DFT results

r²SCAN on HSE06 geometries run on c-Si, substitutional beryllium impurity (Be_Si), charge -1, spin 1/2, about C3v symmetry, nucleus: Si with 4 Si at 2.36 to 2.37 Å, 3.93 Å from the atom with the most spin, mean of 3 alike (remark: probably depends on the cell's size) finished: net spin on the atom (in its Voronoi cell) = 0.025 electrons